Simulation summary

formula & case & functional & remark & result \\
\hline
gaseous PtBr3 & name: platinum tribromide & binary-encounter-Bethe (BEB) theory on G0W0 levels//ωB97X-D3(BJ) & not checked against measurements & maximum of the total ionization cross section σ$_{ion}$(E) for electron collisions 19.0 Å²; electron kinetic energy at the ionisation cross-section peak (E$_{peak}$) 64 eV \\
vitreous HfSiO$_4$ & reaction Hf-O + H2S → Hf-SH + H-O of one molecule with one Hf-O bond, single 2.09 Å bond picked for low TS energy, attacked Hf 6-fold coordinated by O, leaving O 3-fold coordinated by Hf with its other bonds at 97° and 151° to this one & transition-state theory on r2SCAN+rVV10 & not checked against measurements; a learned potential made the glass; other bonds change too; the search is unsure in glasses with a metal; the attacked bond doesn't fully break; no tunnelling or back reaction & log10(k/s⁻¹) at 400 °C, with the molecule already next to the bond 7.6; log10 per-bond rate (s⁻¹, equilibrated with 1 bar of gas, 400 °C) 6.3; log10(k/s⁻¹) at 900 °C, with the molecule already next to the bond 10.1; log10 per-bond rate (s⁻¹, equilibrated with 1 bar of gas, 900 °C) 5.8 \\
gaseous Al(nPr)Cl & name: chloro(propyl)aluminium & binary-encounter-Bethe (BEB) theory on Hartree-Fock orbitals with an ωB97M-V threshold & this method missed its lab check & maximum of the total ionization cross section σ$_{ion}$(E) for electron collisions 14.5 Å² \\
hydroxylated monoclinic ZrO2(-111), with 4.5 bridging OH per nm² & reaction O-H* + O-Zr(NEt2)3* → (O)2Zr(NEt2)2* + HNEt2 (later ligand exchange; following O-H* + Zr(NEt2)4 → O-Zr(NEt2)3* + HNEt2; the grafted Zr is bonded to two O of the surface), 1.33 nm² cell & RPBE//r2SCAN+rVV10 & r2SCAN+rVV10 missed its lab check on barriers; other bonds change too; the path ends above the lowest product, and the step's own rise may be far lower & overall activation energy (maximum energy increase from any state to any later state, including desorption) 0.67 eV \\